First-principles data

reaction H2O* + O* → 2 OH* on Si-terminated HfSi(210) (axes b < c < a) | rev-vdW-DF2 | dTS(O-H), breaking bond 1.32 angstrom | forming H-O bond distance at the TS 1.13 angstrom | imaginary frequency of the transition state (magnitude, rigid slab) 524 1/cm | net Bader charge of the adsorbate at the transition state -1.47 e | ZPE correction to Ea,fwd -0.10 eV
the reaction HCOOH* → HCOO* + H* on Ru(10-15) precovered with 1.2 dmbd per nm², 1.69 nm² cell, dmbd: 2,3-dimethylbutadiene | rev-vdW-DF2 | dTS(O-H), breaking bond 1.32 angstrom | imaginary frequency of the transition state (magnitude, rigid slab) 1084 1/cm | net Bader charge of the adsorbate at the transition state -0.38 e | ZPE correction to Ea,fwd -0.18 eV